Simulation summary

Within HSE, a 2D sheet of Hf₃TiS₈ (in-plane strain: +1.5%, biaxial) is found to have a CBM depth below vacuum of 5.30 eV.
Within HSE06@PBE, a 2D sheet of InGa₂TeSe₂ (remark: doubtful) is found to have a CBM depth below vacuum of 3.74 eV.
A 2D sheet of ZrSnS₂Se₂ (in-plane strain: +1%, biaxial) was studied in r²SCAN (remark: doubtful), where its CBM depth below vacuum equals 6.27 eV.
A 2D sheet of SnSe (tin monoselenide) (in-plane strain: +6%, biaxial) was studied in WC, where its CBM depth below vacuum equals 3.79 eV.